DFT results

Mn₇Pt (P6̄m2) | PBEsol (remark: without LO-TO splitting) | highest-frequency Γ mode without LO–TO splitting: 305 cm⁻¹
HfS₆Sn₂, isolated sheet, +4.8% in-plane biaxial strain | SCAN | ionisation energy: 7.07 eV
BeHg₃SeTe₃ (Amm2), at a pressure of 1 GPa | r2SCAN | d_max from Be to its first coordination shell: 2.551 Å | relative volume variation: -2.049 %
Cr₄Se₈Zr (P3̄m1) | PBEsol | lattice parameter a: 7.095 Å | unit-cell parameter c: 5.793 Å | ρ_calc: 6.121 g/cm3 | avg. NN distance rNN: 2.513 Å | minimum first-shell distance around Zr: 2.675 Å | d_max from Zr to its first coordination shell: 2.896 Å
CrFeO₆Sr₄ (C2/m), uniaxial strain ∥ [001]: +0.8% | PBEsol | magnetic moment per atom: 0.13 μB/atom
BaHg₃Mg₂O₆ (C2/m) | evGW0@PBEsol | calculated band-gap energy: 3.49 eV
BaYCuTe3 (Cmcm) | HSE06 | calculated min. direct gap: 1.547 eV | median optical transition energy: 4.895 eV
CaCr₂S₄ (P2/m), spiral magnetic structure, 120° turn angle | LDA+U | maximum site-projected spin moment: 2.870 μ_B | magnetic energy difference ΔE vs. the FM-start calculation: -0.377 meV per Cr atom